{"formula": "a shorted capacitor of polar (Pca21) HfO2 (111) between Ru(0001) electrodes", "case": "6 cation planes thick, hcp Ru strained to fit the film, abrupt single-domain model, polarization counted from cubic fluorite, with 1 O added for each outermost cation at its top interface, polarized away from the top interface", "xc": "r2SCAN+rVV10", "remark": "not checked against measurements", "ΔΦ_Bn (top interface, vs. stoichiometric interface) [eV]": 0.89}